DFT (r2SCAN) predicts that Ba2CdAuZn4 (Pm) (on the lattice of Ca2CdAuZn4) has a mean distance to the nearest neighbour of 2.683 Å and a mean distance from the Ba site to its 17 nearest neighbours of 3.348 Å.
r2SCAN+rVV10 gives B2NAs (No. 156) (with the lattice vectors of B2NP) a mean distance to the nearest neighbour of 1.792 Å and a mean distance from the As site to its first shell of neighbours of 1.963 Å.
DFT (PBEsol) gives KSbF6 (R-3) (on the lattice of KUF6) a mean distance to the nearest neighbour of 2.034 Å and a mean distance from the Sb site to its 6 nearest neighbours of 1.908 Å.
DFT (r2SCAN) gives Sn5Mg2S5Se2 (No. 160) ((10-10) biaxial strain, ε∥ = -2.4%, ε⊥ = 0) a mean distance to the nearest neighbour of 2.773 Å, a shortest distance from Sn to its first shell of neighbours of 2.825 Å and a longest distance from Sn to its first shell of neighbours of 2.931 Å.
DFT (r2SCAN) gives Cu5Pt2Co (No. 139) (with the lattice vectors of CoPt2Ni5) a mean distance to the nearest neighbour of 2.490 Å and a mean distance from the Cu site to its 12 nearest neighbours of 2.561 Å.
DFT (PBEsol) predicts that PbBi2SnO6 (No. 146) (with the lattice vectors of FeBi2PbO6) has a mean distance to the nearest neighbour of 2.133 Å and a mean distance from the Sn site to its 6 nearest neighbours of 2.066 Å.
DFT (r2SCAN) predicts that PbCu2Te3 (No. 44) (with the lattice vectors of Cu2SnTe3) has a mean distance to the nearest neighbour of 2.596 Å and a mean distance from the Pb site to its 4 nearest neighbours of 2.930 Å.
DFT (r2SCAN) gives a sheet of Sn2NbS6 a mean distance to the nearest neighbour of 2.512 Å, a height between the outermost atoms of 2.986 Å, a lattice constant a of 3.571 Å, a lattice constant b of 19.38 Å and a mean distance from the Nb site to its 6 nearest neighbours of 2.497 Å.